Calculations on Cl_O (site 2 of 8) in MgNb3O8 (Cm) (dopant: Cl, 12.5%) with vdW-DF-C09 yield an average DOS within approximately ±0.4 eV of the Fermi level of 0.365 states/eV per atom. With TPSS, we obtain for silver aluminum selenide (R-3m) (remark: doubtful: it includes the strain energy of another functional's geometry) an enthalpy of formation of -0.54 eV per atom. With r²SCAN, we obtain for neutral Pd_Sn in LaPdSn (P31m) (27-atom supercell, elemental reference states) a ΔE_f of 0.79 eV. Calculations on a HfPd4Au4(0 0 1) slab (I4/mmm) (7.8 Å thick) with r²SCAN yield a calculated bandgap energy of 0.00 eV. With GGA-PBEsol, we obtain for the (11-20) surface of SrZnBiH (P3m1) (6.7 Å film) an electron affinity (EA) of 3.05 eV. With r²SCAN, we obtain for neutral V_Bi (site 2 of 2) in RuAgBi2O6 (R3) (supercell of 30 atoms) a total magnetic moment per cell of 6 μ_B and a largest local magnetic moment (spin contribution) of 1.437 μ_B. With HSE, we obtain for a BaMgAsH(11-20) slab (P3m1) (9.0 Å thick) a calculated minimum vertical band gap of 2.592 eV. With GGA-PBEsol, we obtain for a (11-20)-cut slab of silver indium selenide (film thickness ~9 Å, plane indexed on the ordered lattice, Te replacing the outermost Se atoms) an average nearest-neighbor distance of 2.585 Å, a thickness between the outermost atoms of 7.988 Å and a substituent–host nearest-neighbor distance in the film of 2.654 Å. With DFT-LDA, we obtain for a magnesium orthovanadate(0001) slab (R-3m) (13.7 Å thick) an electron affinity (EA) of 5.63 eV. With r²SCAN, we obtain for the (010) surface of Pu (Fddd) (12.4 Å film) an average DOS within approximately ±0.2 eV of the Fermi level of 2.349 states/eV per atom. Calculations on P_C (site 4 of 5) in germanium carbide (P3m1) (on 1 of 15 sublattice sites) with TPSS (remark: doubtful: it includes the strain energy of another functional's geometry) yield a substitutional energy of 1.57 eV. With HSEsol, we obtain for a HfTa5Mo6(0 0 1) slab (Immm) (13.6 Å thick) a work function Φ of 4.89 eV. Calculations on P_S (next to 2 Cu and 1 V) in RbCu2VS4 (Ama2) (on 1 of 16 sublattice sites) with DFT-LDA (remark: doubtful) yield a total magnetic moment per cell of 0.000 μ_B and a largest local magnetic moment (spin contribution) of 0.000 μ_B. With GGA-PBEsol, we obtain for a (101) film of Mn3N2 (about 11 Å thick, with Co for the outermost Mn) (remark: doubtful) a total magnetic moment per atom of 0.73 μB/atom. With r²SCAN, we obtain for a (100)-cut slab of barium copper sulfur fluoride (~8 Å thick, outermost F replaced by Cl) an electron affinity (EA) of 2.73 eV. Calculations on a CaC2-type barium peroxide(1 0 0) slab (9.4 Å thick) with TASK yield an ionisation energy of 2.88 eV. Calculations on Pb substituting for Sr (12-fold site) in Ruddlesden–Popper Sr3Ti2O7 (I4/mmm) (1 in 12) with HSE yield a calculated largest E_g near the Fermi energy of 3.446 eV and a calculated E_LUMO − E_HOMO of 3.446 eV. In the lab, undoped Sr3Ti2O7 (layered perovskite, I4/mmm) shows a band gap of 3.2 eV. With r2SCAN+D3(BJ), we obtain for Zr_Zn in chalcopyrite zinc tin phosphide (I-42d) (on 1 of 10 sublattice sites) a substitutional energy of 0.78 eV. Calculations on the (100) surface of SrRhGa (P4/nmm) (4.4 Å film) with r2SCAN+SOC (remark: doubtful: it includes the strain energy of another functional's geometry) yield a surface energy σ of 0.98 J/m2. Calculations on a TiGeO4(1 0 0) slab (I-4m2) (7.4 Å thick) with r²SCAN yield a surface energy σ of 0.90 J/m2. With HSE, we obtain for a two-dimensional structure of Co2TeO3Cl2 (P2_1/m) (1 monolayer) a largest local magnetic moment (spin contribution) of 2.668 μ_B. With r²SCAN, we obtain for a MgPt2Ni(1 0 0) slab (I4/mmm) (5.9 Å thick) a surface energy σ of 1.88 J/m2. Calculations on a NbReS2Te2(1 1 0) slab (Imm2) (15.3 Å thick) with GGA-PBEsol yield a work function Φ of 4.75 eV. Calculations on neutral Hf_Pt (site 1 of 3) in Ca2HfPt4Ga3 (P-4m2) (supercell of 30 atoms) with r²SCAN yield an average DOS within approximately ±0.4 eV of the Fermi level of 0.523 states/eV per atom. Calculations on Ti3VC3 (Cmcm) with HSEsol yield an average DOS within approximately ±0.4 eV of the Fermi level of 0.305 states/eV per atom. Calculations on Sc_La in La2NiO4 (Cmce) (dopant: Sc, 12.5%) with r²SCAN (remark: doubtful: the result may have an error that comes from the set-up or the analysis) yield a mean dopant-site bond length (CN = 8) of 2.386 Å. With r²SCAN, we obtain for Ir12SnGe3 (P-42m) a density ρ of 18.66 g/cm3, an average nearest-neighbor distance of 2.535 Å, a length of lattice vector a of 5.324 Å, a c-axis lattice parameter of 8.298 Å, an average distance from Ge to its 8 nearest neighbors of 2.576 Å and an average distance from Sn to its 8 nearest neighbors of 2.634 Å. Calculations on Ni2AgCuAl6 (P3m1) with HSE (remark: doubtful: it includes the strain energy of another functional's geometry) yield an enthalpy of formation of -0.38 eV per atom. Calculations on a (11-20) film of SrPtAs (about 11 Å thick (on the ordered crystal's own axes), with Ba for the outermost Sr) with HSE yield a work function Φ of 3.39 eV. Calculations on neutral Zn_Hf in YHf2Zn6 (P6/mmm) (supercell of 27 atoms) with GGA-PBEsol (remark: doubtful: the average over energy may be far from the value at the Fermi level itself, and can even change the other way) yield an average DOS within approximately ±0.4 eV of the Fermi level of 0.585 states/eV per atom. Calculations on Zn_In (5-fold site) in Mg3In2O6 (R3m) (on 1 of 6 sublattice sites) with HSE (remark: doubtful) yield a calculated largest E_g near the Fermi energy of 1.637 eV. Calculations on P substituting for Si (site 1 of 4) in PbSi2C3 (P3m1) (1 in 12) with GGA-PBEsol yield a substitutional energy of 1.57 eV.